## monolayer Sb2Te3 on a Nb(110) electrode
r2SCAN+rVV10 results
remark: the sheet didn't stay whole
unrelaxed work of separation W_sep: 4.023 J m⁻²
monolayer–substrate separation: 2.214 Å
work function Φ of the contact: 4.609 eV
vacuum level with the sheet relative to that without it: -0.066 eV

## monolayer ZrSe2 on a Td-MoTe2 electrode
r2SCAN+rVV10 results
unrelaxed work of separation W_sep: 0.286 J m⁻²
monolayer–substrate separation: 3.22 Å
work function Φ of the contact: 4.646 eV
vacuum level with the sheet relative to that without it: 0.543 eV